Within r²SCAN, Ca3Ag3Au2 (P-62m) (remark: metallic, and in good metals electrons carry most of the heat) is found to have a bulk over shear modulus of 2.39, a longitudinal sound speed of 3.42 km/s, a transverse sound speed of 1.77 km/s, a mean sound speed of 1.99 km/s, a Debye temperature of 207 K and a minimum lattice thermal conductivity of 0.47 W/(m K).
LaSiO3F (P-62c) was studied in HSE, where its computed least direct gap equals 7.44 eV and its computed band gap with spin-orbit coupling equals 7.26 eV.
Within r²SCAN, CrFe6Ge (Pm-3) is found to have a colour CIELAB (L*) of 83, a colour CIELAB (a*) of 0.00, a colour CIELAB (b*) of 4 and a colour CIELAB (C*) of 4.
Cs4RbK3I8 (R-3m) was studied in r2SCAN+rVV10, where its field gradient Vzz (Rb) equals 1.10 ×10²¹ V/m², its field gradient's asymmetry (Rb) equals 0.00, its quadrupole coupling size (Rb) equals 3.54 MHz, its highest NQR line (Rb) equals 1.77 MHz, its field gradient Vzz (K) equals 0.34 ×10²¹ V/m² and its field gradient's asymmetry (K) equals 0.35.